Simulation summary

Calculations on a Ga atom (with a share of the trapped electrons; neighbours O at 1.90, 1.92 and 1.96 Å; nearest metal Zn at 2.43 Å; 3.41 Å from the defect) at interstitial H (charge -1; as a hydroxyl; nearest metals Ga at 2.5 Å, Zn at 2.5 Å, In at 3.0 Å, In at 3.0 Å and Ga at 3.0 Å) in amorphous multicomponent oxide with In, Ga and Zn cations in a mole ratio of 1:3:6 with r2SCAN (remark: a learned potential made the glass; it may ionize in a larger cell; metals trap two of the electrons, and in HSE06 such forms are almost never as stable as charge +1) yield a gain ΔNs in sphere-integrated s-state occupation, referenced to the same atom in the defect-free system of 0.16.
Calculations on a single Ag interstitial in H-free a-SiOC containing 9% C (charge +1, mean over cells) with DD-PBE0 on r²SCAN geometries (remark: not checked against measurements; the glass is a bond-switching model) yield a migration energy barrier to a distance of 10 Å, referenced to the lowest site of 0.55 eV.
With DD-r²SCAN, we obtain for Sc on La's site in hexagonal La2O3 (P-3m1) (net spin 1 μB at charge +1 and 0 μB at charge 0) (remark: the host also self-traps holes; such barriers missed their lab check, and real ones can be far lower) a Marcus-theory energy barrier to hole capture, initial charge 0 of 0.00 eV.
With ωB97M-V//r²SCAN+rVV10, we obtain for the ligand transfer F* + Al(C2H5)3 → C2H5* + AlF(C2H5)2, which hands C2H5 to a top Al atom (originally bonded to 4 F and 2 O) on glassy AlOF (1.39 nm² cell) (remark: r2SCAN+rVV10 missed its lab check on barriers; a higher saddle may lie on the way; a lower path may exist; a more strongly bound state lies off this path; one site of one small amorphous model; the saddle may be that of another motion; the starting site has a lower form) a max_(i<j) (Ej − Ei) along the reaction path, including desorption of 1.58 eV.
Calculations on Si-doped BAs (F-43m, 5.7×10²⁰ cm⁻³, 1.56% of B sites substituted) (periodic array of neutral dopants, at the undoped r2SCAN lattice, no spin-orbit coupling) with TASK on r²SCAN geometries (remark: not checked against measurements) yield a ratio of doped to pristine band group velocity at the Fermi level, with supercell folding corrected for of 0.99, a fraction of spectral weight remaining in the unfolded band at the Fermi surface (FS) of 95 %, a Si contribution to the band at the Fermi level of 2.9 % and a contribution of the replaced host atom to the band at the Fermi surface before doping of 0.7 %.
With HSE06 on r²SCAN+rVV10 geometries, we obtain for a bilayer of H-WSeTe (Se-W-Te from the bottom) in AbA CaC stacking (sites lettered from the bottom, anions in capitals) (remark: not checked against measurements) a VBM at K relative to the vacuum level above of -4.169 eV, a share of the VBM partial charge density in layer 1 from the bottom of 99 %, a share of the VBM partial charge density in layer 2 from the bottom of 1 %, a CB edge position (K point) vs. top vacuum level of -3.104 eV, a share of the CBM partial charge density in layer 1 from the bottom of 0.00 % and a share of the CBM partial charge density in layer 2 from the bottom of 100 %.
Calculations on the Va(B)-Si(B) complex in h-BN (at the measured lattice, charge -2, atom: Si with 4 N at 1.64 to 1.92 Å, part of the defect) with PBEsol ΔSCF on r²SCAN geometries (remark: such values missed their lab check; the frozen core may make Si's shifts 10 to 20% too large) yield a Si 2p core-level shift with respect to Si_B in the +1 charge state of -2.65 eV.
With HSE06 on r²SCAN geometries, we obtain for a Ga atom (bonded to 5 O at 1.86 to 2.04 Å) in amorphous indium gallium oxide with an atomic In:Ga ratio of 3:1 (defect-free, quenched sample 5) (remark: such values missed their lab check; a learned potential made the glass) a ⁷¹Ga C_Q of 8.1 MHz.
With harmonic transition-state theory on rev-vdW-DF2, we obtain for OCHCC(O)O* → CC(O)O* + HCO* on Ir(100) (remark: this method missed its lab check on barriers) a log10 of the forward rate constant in s⁻¹ at 200 °C of 1.7, a log10 of the forward rate constant in s⁻¹ at 300 °C of 3.7, a log10 of the forward rate constant in s⁻¹ at 400 °C of 5.1 and a log10 of the site-normalized backward rate constant in s⁻¹ at unit coverages, 300 °C of 4.1.
Calculations on the elementary step H2* → 2 H* on the Al/Co-terminated (110) surface of CoAl bearing 7.7 preadsorbed Cl per nm² (0.91 nm² cell) with r²SCAN+rVV10//rev-vdW-DF2 (remark: the same calculation in rev-vdW-DF2 missed its lab check on clean surfaces' barriers; the program warned about an electronic state; the slab's lower magnetic state isn't used) yield a reverse Ea relative to isolated adsorbed products of 2.41 eV and an apparent activation barrier, referenced to the gas-phase reactant of 1.06 eV.
With r²SCAN molecular dynamics, we obtain for the recoil ejection of SiBr3 from the surface of bromine-modified silicon (100) (starting surface: clean, p(2×2) asymmetric dimers, amount added: 13.5 atoms/nm²) (kick along the outward normal to the group SiBr3 as a whole, which has 1 Si-Si bond to the surface and whose Si lies 2.04 Å below the highest atom, 1.18 nm² cell at 0 K, one trajectory after a recoil of 2.562 eV) a rise in potential energy 39.58 fs into the simulation of 0.37 eV, a rise in potential energy 83.3 fs into the simulation of 0.98 eV, a rise in potential energy 146.89 fs into the simulation of 1.58 eV, a rise in potential energy 337.68 fs into the simulation of 2.19 eV, a rise in potential energy 476.79 fs into the simulation of 1.90 eV and a rise in potential energy 596.03 fs into the simulation of 1.95 eV.
Calculations on interstitial O near the interface of SiO2 on Si0.75Ge0.25(001) strained to Si (0.1 Å into the Si0.75Ge0.25 from interface 1, bonded to 2 Si at charge 0, bonded to 2 Si at charge -2) with HSE06 (remark: one site in one model; one charge is only metastable; its rebonding leaves an atom further out short of a bond; this method missed its lab check) yield a 0/-2 CTL referenced to the VBM of amorphous SiO2 of 5.87 eV and a thermodynamic transition level (0/-2), energy below the conduction band minimum of amorphous SiO2 of 1.60 eV.
Calculations on a free-standing wire, 0.48 nm across and running along [110], of tantalum silicide (Ta2Si) (#140) (10 atoms per repeat, as Ta6Si4, 300 K, current along the wire) with PBEsol on rescaled r²SCAN geometries (remark: not checked against measurements) yield a ballistic electrical conductance for a chemical potential shift of -0.2 eV of 2.82 G₀, a ballistic electrical conductance for a chemical potential shift of -0.1 eV of 2.45 G₀, a ballistic electrical conductance for a chemical potential shift of +0.1 eV of 1.98 G₀ and a ballistic electrical conductance for a chemical potential shift of +0.2 eV of 1.83 G₀.
Calculations on a surface Cu atom (bonded to O, and to C of the adsorbate; 0.5 Å below the adsorbate-free surface's top heavy atom) beside intact adsorbed Mo(CO)6 on bare Cu2O(111) (coverage 0.81 per nm²) with r²SCAN ΔSCF on r²SCAN+rVV10 geometries (remark: its lab check passed, but had no case like this; another termination may be more stable; the surface is metastable, as it has a lower form; partly dissociated, with a bond stretched by over 18%; includes a rearrangement of the slab; a bond of the surface opens; less sure, as electrons probably drifted into a level that the hole pulls down; less sure for a transition metal in a compound) yield a copper 2p3/2 core-electron binding energy shift (ΔCEBE) from the same level in the substrate of 0.93 eV and a final-state contribution to the Cu 2p3/2 core-level shift relative to the substrate peak of 0.10 eV.
Calculations on a shorted capacitor of tetragonal (P4mm) BaTiO3 (001) on SrO-ended SrRuO3(001) and under Pd(001) (17 cation planes thick, ending in TiO2, cubic perovskite SrRuO3 and fcc Pd strained to fit the film, abrupt single-domain model, polarized away from the top interface, reached by spontaneous reversal from the opposite polarity) with RPBE on r²SCAN+rVV10 geometries (remark: the same calculation in HSE06 missed its lab check; sensitive to spin; a band edge is near the Fermi level in r2SCAN+rVV10, so carriers may spill into the film) yield an n-type SBH (polarization away from the interface) of 0.41 eV, an n-type SBH (polarization into the interface) of 0.07 eV, a hole barrier height for polarization directed away from the interface of 1.50 eV and an EF − EV at the interface that the polarisation points towards of 1.83 eV.
With PBEsol on rescaled r²SCAN geometries (VASP), we obtain for arsenic replacing aluminum at the intrinsic stacking fault on the (111) plane in aluminum nitride (AlN) (#216) (charge 0) (remark: not checked against measurements; a lower structure may be missing) a segregation energy at the site closest to the fault plane (negative = bound) of 0.145 eV and a segregation energy at the lowest-energy site near the fault (negative = bound) of -0.041 eV.